* SbSiTe3 (R-3), scheme: MBD-FI, parts: layers: HSE06+MBD-FI (on r²SCAN+rVV10's structures) HSE06 exfoliation energy per unit area with many-body dispersion (MBD-FI) 13.8 meV/Å^2